r2SCAN+rVV10 predicts that SrScF5 (P4/nmm, No. 129) has a magnetic moment of 0.0 μB per atom.